We ran r2SCAN+rVV10 on Cl-adsorbed β-Si3N4(10-10) (13.6 atoms/nm² added to the pristine surface) (surface area of 1.32 nm² per cell) (remark: a rebuilt layer, which a real surface needn't reach; from a provisional projection) and found that its baseline mean ICOHP per surviving Si–N back bond, prior to modification, surface Si that goes on to bond 1 added Cl is -8.45 eV and its post-modification mean ICOHP of surviving back bonds to N at surface Si bonded to 1 added Cl is -8.04 eV.
We ran r2SCAN+rVV10 on the GaN(0001) surface with 3/4 ML OH and 1/4 ML H2O atop Ga, after substitution of Cl for 5.7 OH per nm² (surface area of 1.05 nm² per cell) (remark: a rebuilt layer, which a real surface needn't reach; from a provisional projection; the polar slab has an unscreened field; the starting surface has a lower form) and found that its baseline mean ICOHP per surviving Ga–N back bond, prior to modification, surface Ga that goes on to bond 1 added Cl is -5.78 eV and its post-modification mean ICOHP of surviving back bonds to N at surface Ga bonded to 1 added Cl is -5.60 eV.
We ran r2SCAN+rVV10 on the AlN(0001) surface with 3/4 ML NH2 and 1/4 ML NH3 atop Al, after substitution of Cl for 9.0 NH2 per nm² (surface area of 1.00 nm² per cell) (remark: from a provisional projection; the polar slab has an unscreened field) and found that its baseline mean ICOHP per surviving Al–N back bond, prior to modification, surface Al that goes on to bond 1 added Cl is -5.66 eV and its post-modification mean ICOHP of surviving back bonds to N at surface Al bonded to 1 added Cl is -5.46 eV.